## Sn2HfS5Se in P3m1, Te_Se, substitution level 1/4
PBE results
remark: doubtful: it includes the strain energy of another functional's geometry
substitutional energy: 0.7 eV

## Ti2ZrN3 in I4/mmm, vanadium dopant on a titanium site, substitution level 1/10
PET-OMat-S (machine-learned potential) results
substitutional energy: 1.6 eV

## TaSi4C5 in P3m1, P substituting for C (site 3 of 5), 1 in 20
r2SCAN results
substitutional energy: 0.1 eV

## delafossite CuAlO2 in R-3m, Ge substituting for Al, 1 in 7
PET-OMat-S (machine-learned potential) results
substitutional energy: 5.0 eV